Simulation summary

tetragonal digallium pentatelluride (#87) by SCAN+rVV10 → cell volume per atom 31.3 A^3/atom
orthorhombic MnEuSbF (#59) by r2SCAN → frequency of the lowest Γ-point optical mode (negative values denote imaginary frequencies) 68.80 cm^-1